{"compound": "Si(100)-(2×1):H with one H per dimer Si", "system": "ordered monolayer of the alkene C14H12 (Si-H* + R-CH=CH2 → Si-CH2CH2R*, R = biphenyl-4-yl), molecules packed at 3.38 per nm², 2 to a cell", "method": "rev-vdW-DF2", "remark": "this kind of calculation missed its lab check; such tilts were far too large", "mean tilt of the tails from the surface normal [degrees]": 44.5}
{"compound": "Rh3Tl2S2", "space_group": "R-3m", "system": "r2SCAN structure", "method": "r2SCAN with spin–orbit coupling + Boltzmann transport with a constant mean free path", "remark": "the same calculation in r2SCAN missed its lab check", "ordinary weak-field Hall coefficient at 295 K (negative if electron-like) (field along a) [×10⁻¹⁰ m³/C]": 4.25, "ordinary weak-field Hall coefficient at 295 K (negative if electron-like) (field along c) [×10⁻¹⁰ m³/C]": 7.77, "ordinary weak-field Hall coefficient at 295 K (negative if electron-like) (averaged over directions) [×10⁻¹⁰ m³/C]": 5.42}
{"compound": "Se(SiH₃) + H⁺ dissociation channel of isolated SeH(SiH₃)⁺", "method": "ωB97M-V//ωB97X-D3(BJ)", "remark": "not checked against measurements", "dissociation energy at 0 K [eV]": 7.56}
{"compound": "aqueous-phase scission of the yttrium–oxygen bond in YCl₂(H₂O)-OY(OH)₂(H₂O) (a molecular model for Y₂O₃) by H₂O₂ (whose oxygen–oxygen bond stays intact)", "system": "microsolvated by 3 extra waters, 1 mol/L etchant, metal binds the entering ligand first", "method": "ωB97M-V/SMD//B3LYP-D4", "remark": "this method missed its lab check; includes the metal's uptake of water; the metal may hold too few waters; forms with a further bridge, which can be much lower, were left out", "electronic energy of the third intermediate relative to the separated reactants (with the bond whole and a new group other than water on the metal) [kJ/mol]": -151.2, "electronic energy of the fourth transition state relative to the separated reactants (Y-O breaks) [kJ/mol]": -132.9, "electronic energy of the product complex relative to the separated reactants [kJ/mol]": -150.9}
{"compound": "initially bare Si0.5Ge0.5(100), with buckled dimers (p(2×2)), after adsorbing 3.3 F per nm²", "system": "reaction F(g) → F(surface), in-plane supercell area: 1.23 nm2", "method": "RPBE//r2SCAN+rVV10", "remark": "r2SCAN+rVV10 missed its lab check on metals; one random arrangement of the alloy", "mean reaction energy (from zero up to this coverage) [eV]": -5.15}
{"compound": "CHCHCC* dissociation into C₂H₂* and C2* on Mo(321)", "method": "rev-vdW-DF2", "C-C distance in the transition state (breaking bond) [Å]": 1.89, "magnitude of the transition state's imaginary frequency (rigid slab) [cm-1]": 333, "net Bader charge on the adsorbate in the transition state [e]": -2.47, "zero-point correction to the forward barrier [eV]": -0.09}
{"compound": "the gas-phase dissociation SiEtF3⁻ → SiF3⁻ + C2H5", "method": "ωB97M-V//ωB97X-D3(BJ)", "remark": "not checked against measurements; the ion is at best metastable; a dipole-bound anion wouldn't show in this basis", "dissociation energy at 0 K [eV]": 0.76}
{"compound": "perovskite NaTaO3", "system": "(001) film at -2% biaxial strain, space group Pnma, pseudocubic axes a ≤ b", "method": "r2SCAN+rVV10", "remark": "this method missed its lab check; r2SCAN+rVV10 missed a lab check of how strain shifts anatase's soft mode; the soft mode is very sensitive to the pseudopotentials", "soft-mode frequency along a [cm-1]": 111, "soft-mode frequency along b [cm-1]": 111, "soft-mode frequency along c [cm-1]": 47, "soft-mode share of the ionic permittivity along a": 0.24, "soft-mode share of the ionic permittivity along b": 0.24, "soft-mode share of the ionic permittivity along c": 0.89}
{"compound": "reaction CNH* → NH* + C* on Si-terminated hexagonal MoSi2(10-11)", "method": "RPBE//rev-vdW-DF2", "activation barrier from the adsorbed reactant [eV]": 1.36}
{"compound": "the Σ21 (4-21)[11-2] symmetric tilt grain boundary in fcc Ir", "method": "LAK + Landauer transport", "remark": "the same calculation in r2SCAN missed its lab check", "specific resistance [fΩ m²]": 0.632, "mean electron reflection probability [%]": 55.8, "Landauer conductance per area [×10¹⁵ S/m²]": 0.8831}
{"compound": "zinc-blende InP", "space_group": "F-43m", "system": "Ga on P's site, net spin 2 μB at charge 0 and 1 μB at charge -1", "method": "r²SCAN", "remark": "the spin is unsure; such energies were too low in their lab check", "vertical emission energy if radiative (electron capture at charge 0) [eV]": 0.23, "vertical photoionization energy (electron release from charge -1) [eV]": 0.66, "vertical emission energy if radiative (hole capture at charge -1) [eV]": 0.37, "vertical photoionization energy (hole release from charge 0) [eV]": 0.80}
{"compound": "α-AlF₃(01-12) with one extra AlF₃ formula unit", "system": "ligand transfer F* + BCl3 → Cl* + BFCl2, which hands Cl to the added Al atom (originally bonded to 5 F; already with 2 Cl in place of as many F), in-plane supercell area: 1.92 nm2", "method": "HSE06-D3(BJ)//r2SCAN+rVV10", "remark": "not checked against measurements", "adsorption energy before reaction (negative if bound) [eV]": -1.03}